{"formula": "InSbO2", "sg": "R-3m", "xc": "r2SCAN+D3(BJ)", "density of states within about 0.2 eV of the Fermi energy [states/eV per atom]": 0.141}
{"formula": "Ag5NiRh4", "sg": "P3m1, trigonal", "xc": "HSE06", "density of states within about 0.2 eV of the Fermi energy [states/eV per atom]": 0.423, "spin polarisation of the electronic states near the Fermi level [%]": -16.29, "largest atomic spin magnetic moment [μB]": 1.315}
{"formula": "AuBaP", "sg": "P-6m2, hexagonal", "case": "+1% uniaxial strain along [0001]", "xc": "r²SCAN", "mean atomic volume [Å³ per atom]": 25.9}
{"formula": "C4H12F4O2Se2Sn2", "sg": "P-1, triclinic", "xc": "DD-r2SCANH", "calculated minimum vertical band gap [eV]": 6.862}
{"formula": "CoIrO6Pb", "sg": "P-31m, trigonal", "xc": "PBEsol", "remark": "doubtful", "relative energy E_rel (reference: P312 ordering) [meV per atom]": 48.09}
{"formula": "Ag2CoGeSe4", "sg": "Pmn21", "case": "spins parallel", "xc": "rev-vdW-DF2", "magnetization M [μ_B/atom]": 0.35}
{"formula": "AlIr5", "sg": "P4/mmm, tetragonal", "xc": "PBEsol", "calculated band gap [eV]": 0.00}
{"formula": "MoReS3Se", "sg": "P3m1, trigonal", "case": "at 6 GPa", "xc": "rev-vdW-DF2", "magnetization M [μ_B/atom]": 0.00}